Computed values

Within DD-r2SCAN, a N-for-O substitution adjacent to a Cl-for-O substitution in α-aluminum oxide in #167 (in its lowest form at each charge) (remark: the supercell may bias an open shell's anisotropy; not checked against measurements) is found to have a rate of change of the formation energy with equibiaxial tensile strain in (001), charge +1, Fermi level at the top of the valence band of -282 meV/%, a rate of change of the formation energy with uniaxial-stress tensile strain along [100], q = +1, Fermi energy at the valence band edge, lowest value over orientations of -109 meV/% and a max. dE_f/dε over orientations (uniaxial stress ∥ [100], tensile ε > 0, q = +1, E_F = E_VBM) of -82 meV/%. A Cu interstitial defect adjacent to an Al-for-Si substitution in low quartz (silicon dioxide) (in its lowest form at each charge) was studied in DD-r2SCAN (remark: the supercell may bias an open shell's anisotropy; not checked against measurements), where its rate of change of the formation energy with equibiaxial tensile strain in (001), charge +1, Fermi level at the top of the valence band equals -88 meV/%, its rate of change of the formation energy with uniaxial-stress tensile strain along [100], q = +1, Fermi energy at the valence band edge, lowest value over orientations equals -79 meV/% and its max. dE_f/dε over orientations (uniaxial stress ∥ [100], tensile ε > 0, q = +1, E_F = E_VBM) equals -13 meV/%.